Relaxed structures from a DFT study of the reaction C4H9S* + H2 → BuSH + H* at a full inhibitor layer of butanethiol (bound by BuSH → C4H9S* + ½ H2; 5.9 per nm²) on bare Mo(110)

They can include metastable forms and reference structures, such as a clean host or a free molecule. Learned potentials proposed many of the starting structures, and made any amorphous part.

A slab (C32H73Mo88S8), relaxed in r2SCAN+rVV10 with the first 44 atoms held:
201
Lattice="12.9631 0 0 -6.1003 11.8623 0 0 0 30" pbc="T T F"
Mo 6.482 0 6
Mo 9.15 0.539 6
Mo 11.819 1.078 6
Mo 1.525 1.618 6
Mo 4.194 2.157 6
Mo 6.863 2.696 6
Mo 9.532 3.235 6
Mo -0.762 3.774 6
Mo 1.906 4.314 6
Mo 4.575 4.853 6
Mo 7.244 5.392 6
Mo -3.05 5.931 6
Mo -0.381 6.47 6
Mo 2.288 7.01 6
Mo 4.956 7.549 6
Mo 7.625 8.088 6
Mo -2.669 8.627 6
Mo 0 9.166 6
Mo 2.669 9.706 6
Mo 5.338 10.245 6
Mo -4.956 10.784 6
Mo -2.288 11.323 6
Mo 0 0 8.223
Mo 2.669 0.539 8.223
Mo 5.338 1.078 8.223
Mo 8.007 1.618 8.223
Mo 10.676 2.157 8.223
Mo 0.381 2.696 8.223
Mo 3.05 3.235 8.223
Mo 5.719 3.774 8.223
Mo 8.388 4.314 8.223
Mo -1.906 4.853 8.223
Mo 0.763 5.392 8.223
Mo 3.431 5.931 8.223
Mo 6.1 6.47 8.223
Mo 8.769 7.01 8.223
Mo -1.525 7.549 8.223
Mo 1.144 8.088 8.223
Mo 3.813 8.627 8.223
Mo 6.482 9.166 8.223
Mo -3.813 9.706 8.223
Mo -1.144 10.245 8.223
Mo 1.525 10.784 8.223
Mo 4.194 11.323 8.223
Mo 11.801 1.081 10.437
Mo 1.539 1.602 10.44
Mo 6.849 2.728 10.423
Mo 7.256 5.386 10.443
Mo -3.054 5.952 10.443
Mo 2.286 6.993 10.444
Mo 4.964 7.547 10.447
Mo 7.614 8.096 10.44
Mo 2.64 9.719 10.429
Mo 5.344 10.228 10.43
Mo -2.309 11.323 10.431
Mo 6.472 -0.001 10.469
Mo 9.141 0.545 10.453
Mo 4.201 2.16 10.459
Mo 9.549 3.241 10.498
Mo -0.771 3.769 10.472
Mo 1.912 4.313 10.478
Mo 4.561 4.859 10.454
Mo -0.399 6.469 10.454
Mo -2.661 8.618 10.45
Mo 0.008 9.173 10.468
Mo -4.962 10.776 10.45
Mo 2.668 0.542 12.625
Mo 5.319 1.081 12.592
Mo 7.943 1.609 12.561
Mo 0.343 2.643 12.57
Mo 5.754 3.781 12.634
Mo 0.827 5.379 12.631
Mo 6.126 6.475 12.594
Mo 8.795 6.99 12.614
Mo 1.154 8.076 12.604
Mo 3.81 8.603 12.569
Mo -3.809 9.691 12.603
Mo -1.138 10.239 12.598
Mo 4.222 11.272 12.558
Mo 6.865 11.827 12.599
Mo 3.084 3.227 12.707
Mo 8.391 4.327 12.651
Mo -1.874 4.824 12.701
Mo 3.465 5.945 12.652
Mo -1.504 7.515 12.668
Mo 6.484 9.15 12.651
Mo 10.613 2.068 12.755
Mo 1.532 10.807 12.75
H 3.7 1.654 13.779
S 9.148 0.546 14.354
S -1.044 3.308 14.403
S 5.187 7.919 14.411
S 0.258 9.496 14.426
S -4.637 11.144 14.429
S 2.278 4.903 14.499
S -2.802 6.562 14.573
S 7.112 3.62 14.664
H 7.418 5.87 15.545
H -2.322 8.691 15.601
H -2.09 11.435 15.573
H 1.955 1.132 15.84
H 2.227 6.909 15.768
H 5.027 9.804 15.818
C 1.99 0.062 16.045
C 7.158 4.913 16.004
C -2.626 7.733 16.027
H 0.37 11.242 16.033
C 9.115 1.075 16.135
H 9.171 2.161 16.059
C 2.296 5.864 16.086
C 5.252 8.763 16.066
H 7.38 8.984 16.143
H 5.324 1.615 16.236
C -0.939 3.748 16.196
H -0.761 4.823 16.175
C 0.335 10.157 16.162
H 1.108 3.17 16.405
H 6.148 4.972 16.414
H -3.637 7.835 16.428
H 11.185 0.662 16.509
H 8.118 0.821 16.503
H 3.751 2.35 16.451
H 4.388 6.019 16.471
H 2.43 9.835 16.509
C -2.735 11.454 16.461
H 11.038 3.568 16.628
H 9.142 4.387 16.582
H 1.367 5.593 16.595
H -0.642 7.206 16.64
H 4.423 8.35 16.649
H -0.626 9.898 16.604
C 6.57 8.638 16.796
H -2.811 10.422 16.814
H -4.876 11.671 16.785
H -0.026 1.948 16.945
C 0.162 3.025 16.939
C 10.218 0.516 17.006
C 4.532 1.788 16.971
C 3.5 5.61 16.963
H 6.773 7.588 17.028
C 1.475 9.645 17.012
H 3.672 4.534 17.069
C 8.161 4.487 17.061
C -1.656 7.2 17.062
H 1.39 8.559 17.124
H 3.994 11.299 17.134
H -1.899 6.153 17.271
H 7.888 3.492 17.435
C 4.005 0.474 17.535
H 4.942 2.429 17.758
H 6.331 10.51 17.803
H 8.614 6.423 17.879
H -1.268 11.788 17.999
C 6.535 9.47 18.075
H 10.335 2.284 18.221
C 8.28 5.446 18.24
H 3.048 7.299 18.207
H -1.51 9.026 18.222
H 3.282 0.664 18.336
H 0.4 4.633 18.349
C 3.315 6.246 18.337
H -4.284 9.699 18.303
H 1.554 11.397 18.251
C 10.211 1.207 18.371
C 0.293 3.542 18.371
C -1.678 7.957 18.389
C 1.448 10.316 18.387
H 2.411 3.135 18.587
H 7.292 5.604 18.684
H 5.687 9.147 18.691
H 9.222 1.086 18.83
H 2.461 5.776 18.839
H 5.391 6.676 18.757
H -2.677 7.877 18.828
H 0.461 10.167 18.839
H 12.276 0.781 18.889
H -0.635 3.343 18.92
H 10.236 4.768 18.891
H 0.361 7.462 18.94
C 7.813 9.393 18.895
H 3.507 9.832 18.874
C 1.473 2.928 19.11
H 1.371 1.842 19.178
C 4.553 6.144 19.214
H 7.993 8.372 19.243
C 11.279 0.698 19.33
C 9.24 4.938 19.308
H 4.856 5.102 19.347
C 2.52 9.811 19.343
C -0.643 7.419 19.369
H -0.85 6.375 19.617
H 5.018 11.512 19.585
H 8.894 3.989 19.726
H 2.323 8.782 19.651
H 7.763 10.041 19.773
H 1.56 3.319 20.126
H 9.343 5.649 20.132
H 4.384 6.575 20.203
H 2.567 10.423 20.246
H 11.28 1.273 20.259
H -0.634 7.988 20.301
